{"compound": "orthorhombic Bi2SiO5", "space_group": "Cmc21, orthorhombic", "method": "r²SCAN+rVV10", "CBM effective mass [m0]": 0.58}